crystal; space group; case; functional; remark; result
isolated neutral La–Au atom pair; -; lowest state identified, spin-unrestricted SCF; scalar-relativistic r²SCAN; -; "N↑ − N↓ at 0.4 Å separation 2; N↑ − N↓ at 0.45 Å separation 2; N↑ − N↓ at 0.5 Å separation 2; N↑ − N↓ at 0.6 Å separation 2; N↑ − N↓ at 0.7 Å separation 2; N↑ − N↓ at 0.8 Å separation 2"
bare Ge(111), with adatoms and rest atoms (2×2); -; recoil ejection of Ge from the surface, kick along the outward normal to the Ge atom, which has 3 Ge-Ge bonds to the surface and lies 0.73 Å below the highest atom, 1.66 nm² cell at 0 K; r²SCAN molecular dynamics; not checked against measurements; "estimated outward kinetic energy E_k retained by the germanium atom after ejection by a recoil of 6.187 eV 0.29 eV; estimated outward kinetic energy E_k retained by the germanium atom after ejection by a recoil of 7.794 eV 2.00 eV"
titanium trialuminide; #139; Li_Ti center; RPBE on r²SCAN geometries; not checked against measurements; solution energy of Li relative to bulk Li and bulk Ti 1.47 eV
Bi segregated at the Σ9 (221)[1-10] symmetric tilt grain boundary in fcc Al; -; solute concentration at the boundary of 1 atom/0.96 nm²; DFT-r2SCAN; only its sign was checked against measurements; "effect of solute on work of separation, per solute atom, Rice-Wang (positive = cohesion-enhancing, negative = embrittling), ground-state solute site on either fracture surface -1.86 eV; change in work of separation per unit area (solute at its most stable site on either fracture surface) -0.31 J m-2"
alpha-quartz silicon dioxide; #154; As_Si–C_Si complex, charge +1, C1 symmetry, local vibrational mode: the highest of 2; DFT-r2SCAN; -; "mode kinetic energy fraction on the defect C 0.67; KE(O)/KE(mode) for O at 1.28 Å from defect C (higher ratio of 2 such atoms) 0.19; KE(O)/KE(mode) for O at 1.28 Å from defect C (lower ratio of 2 such atoms) 0.09; angle between the c axis and the displacement of the defect C atom 53 °"
amorphous In-Ga-Zn-O (In:Ga:Zn = 4:2:3); -; "Zn atom (bonded to 4 O; 2.60 Å from the defect) at an O vacancy (charge 0; the missing O was bonded to 2 In and 2 Zn; nearest metals In at 2.1 Å, Zn at 2.1 Å, Zn at 2.6 Å, In at 3.2 Å and In at 3.5 Å)"; DFT-r2SCAN; "such values missed their lab check; a learned potential made the glass; it may ionize in a larger cell; includes a lasting rearrangement of the glass"; "zinc-67 quadrupolar coupling C_Q 29.8 MHz; η_Q 0.39"
CoSi(100) slab with one W atom substituted at the Si site 0.6 Å below its Co/Si-terminated surface; -; -; BEEF-vdW on rescaled rev-vdW-DF2 geometries; "the same calculation in rev-vdW-DF2 missed its lab check on pure metals; the clean slab may be magnetic"; reaction energy ΔE for host + W(s) → W-substituted host + Si(s) 1.79 eV
electron-induced heterolytic cleavage CF3NF2 → NF2CF2⁺ + F⁻ in the gas phase; -; parent molecule: pentafluoromethylamine; r²SCAN-D4//ωB97X-D3(BJ); not checked against measurements; thermochemical reaction threshold ΔE(0 K) 10.67 eV